Calculated properties

[HSE06 with spin-orbit coupling where it matters, over all directions] ZnAs₂Cl₂ (R3̄m): conduction-band effective mass = 0.35 m_0
[strained cells' stresses (r²SCAN+rVV10)] BiGa₃InNa₃KSb₁₅ (Pm): longitudinal modulus used as AMSET input = 47 GPa
[r²SCAN+D4] GeSi₂As (R3̄m): rigidity modulus = 34 GPa, E-modulus = 81 GPa
[r²SCAN] Be₄Mn (R3̄m): volume per atom = 9 Å³ per atom